DFT results

Crystal, Space group, Case, Theory, Calculated band gap [eV], measured
zinc-blende AlP, F-43m, -1% biaxial strain in the (001) plane, HSE, 2.28, "unstrained AlP (zincblende, F-43m): band gap 2.45 eV (298 K, indirect)"